First-principles data

According to PET-OMAD-S (machine-learned potential), GeSi3C3Sn (space group Pm) has a shear modulus (Hill average) of 89.64 GPa, a Young's modulus (Hill average) of 222.3 GPa, a Poisson's ratio (Hill average) of 0.240, a Vickers hardness (empirical estimate) of 13.54 GPa, a longitudinal speed of sound in a polycrystal of 7.487 km/s and a transverse speed of sound in a polycrystal of 4.380 km/s.
At the vdW-DF2 level, triclinic Bi1 F12 Mg1 Sb1 (space group P1) (remark: doubtful) shows a hole mass (harmonic mean over directions) of 6.890 m_e.